Calculated properties

SevenNet-0 (machine-learned potential) gives potassium scandium ruthenium oxide (KScRu2O6) (Amm2) a formation energy from the elements of -1.57 eV per atom. DFT (r2SCAN) gives MgCdGe2O4 (Pm) a formation energy from the elements of -1.55 eV per atom. MACE-MPA-0 (machine-learned potential) gives tungsten molybdenum tin sulfide (W2MoSnS8) (P-6m2) (remark: doubtful: it includes the strain energy of another functional's geometry) a formation energy from the elements of -0.56 eV per atom. SevenNet-0 (machine-learned potential) predicts that Cu2NF (P-4m2) has a formation energy from the elements of -0.14 eV per atom. LAK predicts that IrCuHg2 intermetallic (P4/mmm) (remark: doubtful: it includes the strain energy of another functional's geometry) has a formation energy from the elements of 0.68 eV per atom. DFT-PBEsol predicts that hafnium zirconium nitride (Hf3Zr2N5) (R-3m) has a formation energy from the elements of -1.98 eV per atom. DFT-PBEsol gives titanium vanadium nitride (TiV2N3) (I4/mmm) (remark: doubtful) a formation energy from the elements of -1.45 eV per atom. DFT-PBEsol gives Ga5InAs6 (P3m1) a formation energy from the elements of -0.28 eV per atom. AM05 gives cesium tin tungsten chloride (Cs4SnWCl12) (P4/mmm) (remark: doubtful: it includes the strain energy of another functional's geometry) a formation energy from the elements of -1.39 eV per atom. DFT (LDA) predicts that cubic Y2O3 (remark: doubtful: it includes the strain energy of another functional's geometry) has a formation energy from the elements of -3.93 eV per atom. As measured, Y2O3 (Ia-3) has a formation enthalpy of -1905.3 kJ/mol, or -3.9494 eV/atom (298 K). PET-OMat-S (machine-learned potential) gives Nb4Se3Te5 (P3m1) (remark: doubtful: it includes the strain energy of another functional's geometry) a formation energy from the elements of -0.58 eV per atom. PBE+U gives Eu3Cu3Bi4 intermetallic (I-43d) a formation energy from the elements of -0.42 eV per atom. DFT-PBE gives HfSi3O8 (Immm) a formation energy from the elements of -2.64 eV per atom. PET-OMAD-S (machine-learned potential) gives CuSn2SbBr8 (P4mm) (remark: doubtful: it includes the strain energy of another functional's geometry) a formation energy from the elements of -0.51 eV per atom. rSCAN predicts that HfC (P63mc) (started as P63mc (form 1)) (remark: doubtful: it includes the strain energy of another functional's geometry) has a formation energy from the elements of -0.62 eV per atom. In the lab, HfC (Fm-3m) shows a formation enthalpy of -52.3 kcal/mol (298 K). BLYP predicts that magnesium copper oxide (Mg2CuO3) (Immm) (remark: doubtful) has a formation energy from the elements of -2.20 eV per atom.